Calculated properties

compound & space group & system & method & remark & per-atom excess energy E$_{exc}$ vs. bulk (0 K, extra atoms vs. Al metal) [eV per atom] & 0 K surface excess energy per nominal area with a metallic Al reservoir for off-stoichiometric atoms [J/m^2] \\
\hline
AlIr & Pm$\bar{3}$m, cubic & free-standing (100) nanofilm (thickness 0.75 nm), 5 atomic planes, top and bottom surfaces terminated by aluminum & DFT (r2SCAN) & not checked against measurements; magnetic here, unlike the bulk, perhaps spuriously & 0.365 & 1.63 \\